With r2SCAN+U, we obtain for LiCrVO4 (space group Imma) (remark: the magnetic order is undecided) a maximum atomic magnetic moment μ_max of 2.40 μ_B, a magnetic polarization J of 0.00 T and a lowest energy among non-FM spin configurations, referenced to FM of -16 meV per magnetic atom. With r2SCAN+U, we obtain for V2Si2O7 (space group P-1) a maximum atomic magnetic moment μ_max of 1.55 μ_B, a magnetic polarization J of 0.00 T and a lowest energy among non-FM spin configurations, referenced to FM of -4 meV per magnetic atom. Calculations on hexagonal dysprosium iron gallium germanide DyFe6GaGe5 (space group P-6m2, hexagonal) with r²SCAN (remark: 4f moments left out) yield a maximum atomic magnetic moment μ_max of 2.58 μ_B, a magnetic polarization J of 0.00 T, an absolute spin polarisation at the Fermi level of 0.00 % and a lowest energy among non-FM spin configurations, referenced to FM of -21 meV per magnetic atom. With r²SCAN, we obtain for tetragonal Mn6ZnGeN2 (space group P4/mmm, tetragonal) a maximum atomic magnetic moment μ_max of 3.23 μ_B, a magnetic polarization J of 0.01 T and an absolute spin polarisation at the Fermi level of 5 %. With r²SCAN, we obtain for tetragonal titanium cobalt antimonide Ti4CoSb2 (space group I4/mcm, tetragonal) (remark: the magnetic order is undecided) a maximum atomic magnetic moment μ_max of 0.35 μ_B, a magnetic polarization J of 0.00 T, an absolute spin polarisation at the Fermi level of 0.00 % and a lowest energy among non-FM spin configurations, referenced to FM of -2 meV per magnetic atom. Calculations on MnCoGa (space group I4mm) with r²SCAN yield a maximum atomic magnetic moment μ_max of 3.54 μ_B, a magnetic polarization J of 1.52 T, an absolute spin polarisation at the Fermi level of 100 % and a lowest energy among non-FM spin configurations, referenced to FM of 53 meV per magnetic atom. With r²SCAN, we obtain for orthorhombic titanium antimonide Ti5Sb (space group Cmmm, orthorhombic) a maximum atomic magnetic moment μ_max of 0.87 μ_B, a magnetic polarization J of 0.00 T, an absolute spin polarisation at the Fermi level of 0.00 % and a lowest energy among non-FM spin configurations, referenced to FM of -8 meV per magnetic atom. Calculations on NbV2O6 (space group P1) with r²SCAN yield a maximum atomic magnetic moment μ_max of 1.13 μ_B, a magnetic polarization J of 0.00 T, an absolute spin polarisation at the Fermi level of 0.00 % and a lowest energy among non-FM spin configurations, referenced to FM of -5 meV per magnetic atom.